r²SCAN with spin–orbit coupling gives FeIrSi (space group Pnma) an orbital magnetic moment of iron with spins along c of 0.053 μB, a Fe orbital moment for magnetization along the b axis of 0.056 μB and an Ir orbital moment for magnetization along the b axis of 0.033 μB.